triclinic Li2NaNbSe4 (P-1) by r2SCAN+rVV10 -> volumetric mass density 4.26 g/cc, signed distance to the hull of all other phases (positive above) 28 meV atom⁻¹, atomisation energy per atom 3.90 eV atom⁻¹
cubic LuNiPb (F-43m) by r2SCAN -> volumetric mass density 11.32 g/cc, signed distance to the hull of all other phases (positive above) -10 meV atom⁻¹, atomisation energy per atom 4.38 eV atom⁻¹, Fermi-level density of states 1.02 per eV per atom